Simulation summary

RPBE run on Cd5SSe2Te2 [R3m] finished: theoretical gap between filled and empty levels = 0.191 eV
MACE-MPA-0+D3(BJ) (machine-learned potential) run on ordered In₀.₂₅Ga₀.₇₅S [P3m1, No. 156], neutral missing S atom (site 4 of 4), 32-atom cell, from the pure elements finished: defect formation energy = 2.00 eV
PBE+D3(BJ) run on ordered Ga₀.₅Al₀.₅N [P3m1, No. 156], (11-20) surface plane, 4.7 Å film (remark: doubtful: it includes the strain energy of another functional's geometry) finished: surface energy = 2.42 J/m²
LDA run on α-TiNI [Pmmn], sheet, 1 layer finished: energy of formation = -1.61 eV per atom
PET-OMat-S (machine-learned potential) run on Mo₃TaCN₃ [P3m1, No. 156] finished: elastic constant C44 = 221.4 GPa
PBEsol+D3 run on AlIn₂PAs₂ [P3m1, No. 156], (11-20) surface plane, 8.4 Å film finished: electron affinity = 3.85 eV
PBE run on ordered Cd₀.₂₅Hg₀.₇₅SbS₂Cl [Pm, No. 6] finished: mean distance from Cd to its 6 nearest neighbours = 2.760 Å, mean distance from Hg to its 6 nearest neighbours = 2.857 Å
PBEsol run on ordered Mg₀.₂₅Zn₀.₇₅S₀.₅Se₀.₅ [P3m1, No. 156], In substitutional on Zn (next to 4 Se), 1 in 12 finished: substitution energy = 1.54 eV
PBEsol run on Pt₃NaB [P6/mmm, No. 191], neutral H at an interstitial site, 30-atom cell, from the pure elements finished: defect formation energy = -0.04 eV
PBEsol run on PtZrSi₂ [Pmn2₁, No. 31], (100) surface plane, 6.1 Å film finished: density of states within about 0.2 eV of the Fermi level = 0.504 states/eV per atom
PBE run on CuO [P4₂/mmc, No. 131] finished: density of states within about 0.2 eV of the Fermi level = 0.544 states/eV per atom, mean Fermi velocity = 3.063 10⁵ m/s
optB86b-vdW run on VGaC₂ [R3m, No. 160], (11-20) surface plane, 9.8 Å film finished: ionization potential = 4.65 eV
PBE run on Y2CaSe4 [Fd-3m] finished: mean electron mass = 0.51 electron masses
r2SCAN run on V₂Ta₂CN₃ [Fmm2, No. 42] finished: energy of formation = -1.02 eV per atom
PBE+D3(BJ) run on CoFeO₄ [P2/m, No. 10], two-dimensional crystal, 1 layer finished: mean distance to the nearest neighbour = 1.883 Å, height between the outermost atoms = 1.955 Å, lattice constant a = 2.817 Å, lattice constant b = 4.867 Å
HSE06 run on Li₃PSe₄ [I-42m, No. 121] finished: theoretical band gap = 2.91 eV
PBEsol run on SnSe₂, two-dimensional crystal finished: electron affinity = 5.15 eV
PBE+D3(BJ) run on TaWS₃Se [P3m1, No. 156], neutral missing W atom, 24-atom cell finished: density of states within about 0.4 eV of the Fermi level = 0.603 states/eV per atom
PBEsol run on ordered Hf₀.₇₅Ti₀.₂₅C [P4/mmm, No. 123] finished: bulk modulus = 249 GPa
PBE0@PBE run on ordered Na₀.₈Li₀.₂F [R-3m, No. 166], K substitutional on Na (site 1 of 2), 1 in 12 finished: theoretical widest gap near the Fermi level = 9.401 eV, theoretical gap between filled and empty levels = 9.401 eV
rev-vdW-DF2 run on CoCdCl₄ [C2/m, No. 12], two-dimensional crystal, 1 layer finished: net moment = 0.50 μB per atom
rVV10 run on GeSb₂SeTe₃ [R3m, No. 160], two-dimensional crystal, 1 layer (remark: doubtful) finished: electron affinity = 5.15 eV
r2SCAN run on ordered Si₁.₅Sn₀.₅C [P3m1, No. 156], (11-20) surface plane, 3.5 Å film finished: work function = 4.47 eV
MACE-MPA-0 (machine-learned potential) run on Co₃Ti₃Si₂Ge [P-6, No. 174] finished: bulk modulus = 186 GPa
PBE run on L10 PtPd finished: volume = 15.4 Å³ per atom
PBE run on RuNiAl2, (110) film, about 10 Å thick, with Co for the outermost Al finished: density of states within about 0.2 eV of the Fermi level = 0.930 states/eV per atom, spin polarisation near the Fermi level = -42.39 %, largest spin moment on one atom = 1.711 μB
PBE run on chalcopyrite-type ZnGeP₂, (110) surface plane, 7.7 Å film (remark: doubtful: it includes the strain energy of another functional's geometry) finished: surface energy = 0.72 J/m²
PBE run on rock-salt HfC, (001) surface plane, 6.9 Å film finished: work function = 3.95 eV [observed: HfC (Fm-3m): work function 3.4 eV]
r2SCAN run on HgCaGeSb₂ [P-6m2, No. 187], Sc substitutional on Ca, 25% Sc finished: density of states within about 0.4 eV of the Fermi level = 0.387 states/eV per atom
PBE run on PdSe₂ [Pa-3, No. 205], (001) surface plane, 12.5 Å film finished: mean distance to the nearest neighbour = 2.478 Å, distance between the film's outermost nuclei = 11.07 Å, shortest distance between two atoms = 2.405 Å
PET-OMAD-S (machine-learned potential) run on Zr2GaBi [Amm2], (010) surface, 3.9 Å film finished: surface energy = 1.46 J/m²
PET-OMat-S (machine-learned potential) run on SiC [P-6m2], (11-20) surface, 7.7 Å film finished: surface energy = 2.08 J/m² [observed: SiC (hexagonal, P63mc): mean surface energy 3 J/m²]